First-principles data

RhSn2 (space group I4/mcm) by r²SCAN -> width of the energy range where the principal components of Re ε differ in sign 0.00 eV, average interband dielectric loss factor ε″ over the 800–2500 nm band 30